DFT results

With transition-state theory on RPBE, we obtain for Mo/Cu(2 ML)/Co(0001) (single adatom, pseudomorphic film) (remark: not checked against measurements; the added element's arrangement is assumed; only a scale, as the barrier is under 3 kT) a single-path hopping rate in the most favorable direction at 25 °C of 8.5e+11 s⁻¹, a single-path hopping rate in the most favorable direction at 100 °C of 9.3e+11 s⁻¹, a single-path hopping rate in the most favorable direction at 250 °C of 1e+12 s⁻¹ and a single-path hopping rate in the most favorable direction at 400 °C of 1.1e+12 s⁻¹.
With HSE06, we obtain for a Si dangling bond (backed by three Si, a centre of the Pb family) near the interface of interface model 2 of SiO2 on Si(001) (Si side of interface 2, d = 1.3 Å) (remark: one site in one model; this method missed its lab check) an isotropic HFCC (29Si) of the atom with the largest spin population, charge state 0 of -280.2 MHz.
With PBE0-D3(BJ)//ωB97X-D3(BJ), we obtain for the gas-phase dissociative electron attachment e⁻ + Si(iPr)3 → Si(iPr)2 + iPr⁻ (remark: not checked against measurements) a thermochemical threshold Eth(0 K) of 2.80 eV.
Calculations on wurtzite-type AlN with zinc substituted on 16.7% and zirconium on 16.7% of the cation sites (zero stress, one Al32Zn8Zr8N48 SQS supercell, coherent switching path through the planar layered-hexagonal structure) with HSE06 on r2SCAN+rVV10 geometries yield a calculated band gap (at the transition state) of 1.63 eV.
Calculations on monolayer SnS2 on a polar monolayer of α-In2Se3-type Ga2Se3 (1×1 on 1×1 cells, the polar layer strained to fit, the polar layer's dipole away from SnS2, which lies on its sixfold side) with HSE06 on r2SCAN+rVV10 geometries (remark: not checked against measurements) yield a valence band maximum at 0.24 of the way from Γ to M relative to the upper vacuum level of -6.362 eV, a fraction of the VBM probability density in layer 1 from the bottom of 100 %, a fraction of the VBM probability density in layer 2 from the bottom of 0.00 %, an E_CBM(M) − E_vac (top side) of -4.947 eV, a layer 1 character of the conduction-band minimum (bottom layer = 1) of 5 % and a layer 2 character of the conduction-band minimum (bottom layer = 1) of 95 %.
With HSE06-D3(BJ)//r2SCAN+rVV10, we obtain for the reaction H* + H* → H2(g) (recombinative desorption) at two top atoms that surface each other across a trough (Ge-H and Sn-H) on H-covered Ge(110) (1.36 nm² cell) (remark: not checked against measurements) a ΔE to the non-interacting products (reaction energy) of 1.44 eV, a ΔEr to the adsorbed product state, prior to desorption of 1.36 eV and an energy required to desorb the gaseous product of 0.08 eV.
Calculations on an In atom (neighbours O at 2.13, 2.14, 2.15 and 2.20 Å; nearest metal Ga at 3.12 Å; 1.36 Å from the defect) at an O vacancy (charge +1; the missing O was bonded to 1 In and 2 Ga; nearest metals In at 1.4 Å, Ga at 1.8 Å, Ga at 3.2 Å, Ga at 3.3 Å and Ga at 3.4 Å) in a-In–Ga–Zn–O with cation ratio In:Ga:Zn = 1:4:1 with LAK on r2SCAN geometries (remark: not checked against measurements; a learned potential made the glass; the isotropic part lacks core polarization; this form is never the stable one in HSE06) yield an isotropic hyperfine parameter a for In-115 of 1807 MHz, a ¹¹⁵In hyperfine coupling tensor principal component (smallest in magnitude) of 1739 MHz, a principal hyperfine parameter Aii of ¹¹⁵In (second largest in magnitude) of 1744 MHz and a ¹¹⁵In HFCC (largest-magnitude principal component) of 1939 MHz.
Calculations on Sb_4 cluster on Si(111):H with each top-layer Si atom bonded to one H (lowest-energy isomer identified, without surface reaction) with rev-vdW-DF2 (remark: the same calculation in r2SCAN+rVV10 missed its lab check) yield a per-atom atomization energy of the supported cluster, to free atoms and the bare surface of 2.52 eV.
With rev-vdW-DF2, we obtain for c-CH2CH2CH2CH2CH2CH2CHCH/Ir(211) (remark: this method missed its lab check on binding energies) a Gibbs adsorption energy within the harmonic approximation at 200 °C and 10 Pa of -1.02 eV, a Gibbs adsorption energy within the harmonic approximation at 300 °C and 10 Pa of -0.74 eV and a Gibbs adsorption energy within the harmonic approximation at 400 °C and 10 Pa of -0.46 eV.
With LAK, we obtain for 211 MAX phase vanadium aluminium carbide (structure optimized with r2SCAN) an average Fermi velocity of 4.07 ×10⁵ m/s.
Calculations on the reaction O2* → 2 O* on Ru(0001) precovered with 1.3 dmbd per nm² (1.59 nm² cell, dmbd: 2,3-dimethylbutadiene) with r2SCAN+rVV10//rev-vdW-DF2 (remark: not checked against measurements; an adsorbed state may be short-lived) yield a reaction energy E_rxn, non-interacting separate adsorbates of -4.25 eV.
With DLPNO-CCSD(T)/CBS//B3LYP-D4 plus ωB97M-V/SMD solvation with no outer waters, we obtain for the ligand substitution [Hf(OH)2(H2O)6]²⁺ + H3PO4 ⇄ [Hf(HPO4)(H2O)6]²⁺ + 2 H2O in aqueous medium (ligand, in any protonation state: phosphate) (remark: not checked against measurements, and ωB97M-V/SMD's mean absolute error on binding constants is 8.1 log units) a log K value for the reaction at 25 °C of 9.6.
With PBEsol, we obtain for a (001) SrTiO3/SrHfO3 perovskite SL (Pc phase at zero stress, repeating sequence of 1 and 1 cation layers) (remark: not checked against measurements; its symmetry isn't settled) a softest optical mode frequency at Γ (40 atoms per cell, LO-TO splitting not included) of 24 cm⁻¹ and a frequency of the hardest optical Γ mode in the 40-atom cell with no LO-TO correction of 831 cm⁻¹.
Calculations on an aluminum vacancy (VAl) in sapphire (aluminium oxide) (q = +1, S = 1, approximate C1 symmetry) with HSE06 (remark: the state is in doubt) yield a combined contribution of all aluminum atoms to the net spin magnetisation of -0.03 electrons and a combined contribution of all oxygen atoms to the net spin magnetisation of 2.03 electrons.
With rev-vdW-DF2//r2SCAN+rVV10, we obtain for the etch step *ReO2 + *O → ReO3(g) (the Re is an adatom, and takes O from the terrace) on Re(0001) with 1.0 O per nm² on its terrace (1.05 nm² cell) (remark: not checked against measurements; a higher saddle may lie on the way) a reaction barrier of 1.20 eV and an activation energy of the reverse reaction, measured from the adsorbed products of 0.50 eV.
With r2SCAN+rVV10, we obtain for a surface F atom (bonded to Si, and to Hf of the adsorbate; level with the adsorbate-free surface's top heavy atom) beside intact adsorbed HfCl4 on fluorine-terminated (101) surface of α-cristobalite SiO2 with 4.9 F atoms/nm² (surface concentration Γ = 0.61 nm⁻²) a bond distance R(F–Si) of 1.60 Å and a distance from surface F to the bonded Hf atom of the adsorbate of 2.56 Å.
With r2SCAN+rVV10, we obtain for a free-standing rutile (P42/mnm) GeO2(101) slab with 6 cation layers (2×1 slab, coverage of 5 H2O per 46 Å² on each face) (remark: not checked against measurements) an average net cation charge from Bader analysis in cation layer 1 from the surface, mean of both surfaces of 2.59 e, an average net cation charge from Bader analysis in cation layer 2 from the surface, mean of both surfaces of 2.59 e and an average net cation charge from Bader analysis in cation layer 3 from the surface, mean of both surfaces of 2.59 e.
Calculations on the reaction Ni(PF3)4* → Ni(PF3)3* + PF3* on Si-terminated NiSi2(111) with RPBE//rev-vdW-DF2 (remark: only an estimate, as no saddle converged) yield a transition-state energy referenced to the vapour-phase reactant of 1.94 eV.
With r2SCAN, we obtain for a Zn atom (bonded to 4 O; 3.61 Å from the defect) at interstitial H (charge -1; as a hydroxyl; nearest metals Zn at 2.5 Å, Zn at 2.7 Å, Zn at 2.8 Å, Ga at 2.9 Å and Ga at 3.0 Å) in Ga-Zn-O in the amorphous phase (Ga:Zn at. ratio 1:2) (remark: not checked against measurements; a learned potential made the glass; it may ionize in a larger cell; metals trap two of the electrons, and in HSE06 such forms are almost never as stable as charge +1; without the cell's charged background, about 0.2 eV higher per unit of positive charge; with the core hole its sign may differ) a Zn 1s binding energy shift without final-state effects, relative to the Zn average in the defect-free film of -0.56 eV and a Zn 1s binding energy shift in the initial-state approximation, relative to the same atom without the defect of -0.05 eV.
With r2SCAN-D4//PBE0-D3(BJ), we obtain for the gas-phase reaction YCl3(OH2) → YCl3 + H2O (remark: not checked against measurements) a bond dissociation enthalpy at 298 K of 114.7 kJ mol⁻¹.
Calculations on polar orthorhombic (Pca21) HfO2 with Al on 12.5% of the cation sites and compensating vacancies on 3.12% of the O sites, with the dopants filling adjacent cation planes in turn, normal to the polar phase's c axis (stress-free, Hf28Al4O62 cell, lowest unconstrained path found for polarization reversal in 32 formula units) with r2SCAN+rVV10 (remark: not checked against measurements) yield an energy barrier to polarisation reversal, ΔEb of 37.6 meV per formula unit.
Calculations on an extra Ru atom in amorphous Ta3N5 (charge 0, mean over cells' lowest sites) with r2SCAN (remark: not checked against measurements; a learned potential made the glass; charge or spin leaves the guest in some cells; the glass settled further in some cells) yield a solution energy relative to bulk Ru of 0.59 eV and an E_sol vs. isolated Ru atom of -5.68 eV.
Calculations on the gas-phase dissociative electron attachment e⁻ + Hf(NMe2)4 → Hf(NMe2)3⁻ + NMe2 with ωB97M-V//ωB97X-D3(BJ) (remark: not checked against measurements) yield a thermochemical threshold Eth(0 K) of 4.04 eV.
Calculations on a surface Si atom (bonded to 3 N, and to Br of the adsorbate; 0.3 Å below the adsorbate-free surface's top heavy atom) beside intact adsorbed HBr on clean (0001) surface of β-Si3N4 (surface concentration Γ = 0.67 nm⁻²) with PBEsol ΔSCF on r2SCAN+rVV10 geometries (remark: its lab check passed, but had no case like this; the surface is metastable, as it has a lower form; at best metastable, as a reacted form is lower) yield a Si 2p3/2 core-electron binding energy (CEBE) from the adsorbate-free substrate's vacuum level on a scale anchored to one measured line of 107.09 eV and an EB(Si 2p3/2) − EB(substrate Si 2p3/2) of 0.36 eV.